Formula & System & Functional & Remark & Energy relative to the polar Pca21 film [meV per formula unit] \\
\hline
Sc-doped, O-deficient tetragonal ZrO$_{2}$ (P42/nmc) with Sc on 6.25% of cation sites and compensating vacancies on 1.56% of O sites & Zr$_{30}$Sc$_{2}$O$_{63}$ SQS supercell, one configuration, matched to the polar phase's (111) plane at -2% biaxial strain, own lowest-energy orientation & LDA & the same calculation in r2SCAN+rVV10 missed its lab check & -31.3 \\